regular Si-Si bond near the SiO2/Si0.5Ge0.5(001) interface with Si0.5Ge0.5 strained to Si, 1.6 Å into the Si0.5Ge0.5 from interface 1, total charge 0, reaction: Si-Si + HF → Si-F + H-Si
functional: HISS + transition-state theory with a kT/h prefactor
remark: one path at one site in one model; the products have a lower arrangement; not checked against measurements
log10 of the reverse-reaction rate per second with zero-point vibrational energy correction, 125 °C: -9.6
log10 of the reverse-reaction rate per second with zero-point vibrational energy correction, 400 °C: -0.2

ordinary oxygen site in the vicinity of the interface of amorphous Al2O3 on amorphous In3GaZn2O8, 3.9 Å into the amorphous In3GaZn2O8 from interface 1, total charge +1, reaction: O-H → H on another O, sought towards the channel's middle
functional: r²SCAN + transition-state theory with a kT/h prefactor
remark: one path at one site in one model; may include a change elsewhere in the stack; the products have a lower arrangement; not checked against measurements
log10 of the reverse-reaction rate per second with zero-point vibrational energy correction, 125 °C: 9.2
log10 of the reverse-reaction rate per second with zero-point vibrational energy correction, 400 °C: 11.0

Si4O5N2 on (001)-oriented Si, Si dangling bond (backed by three Si, a model of the Pb1 centre) near the interface, 1.0 Å into the Si from interface 2, total charge 0, reaction: Si• + H2O → Si-OH + H
functional: HISS + transition-state theory with a kT/h prefactor
remark: one path at one site in one model; the bonds that change differ from those named; the released atom ends up bonded, not free; not checked against measurements
log10 of the reverse-reaction rate per second with zero-point vibrational energy correction, 125 °C: 7.0
log10 of the reverse-reaction rate per second with zero-point vibrational energy correction, 400 °C: 9.6

Si dangling bond (three Si back bonds) near the interface of HfO2/SiO2/Si(001), 0.4 Å into the Si from interface 1, the upper (001) face of Si against SiO2, total charge 0, reaction: Si-H → bare Si + H in a nearby bond
functional: HISS + transition-state theory with a kT/h prefactor
remark: one path at one site in one model; the products have a lower arrangement; the same calculation in HSE06 missed its lab check
log10 of the reverse-reaction rate per second with zero-point vibrational energy correction, 125 °C: 3.5
log10 of the reverse-reaction rate per second with zero-point vibrational energy correction, 400 °C: 7.6